Computed values

monoclinic Mg$_2$CdS$_3$ (No. 9) by r²SCAN+rVV10 → ΔH$_{mix}$ relative to CdS (F$\bar{4}$3m) and MgS (F$\bar{4}$3m) -0.769 meV/atom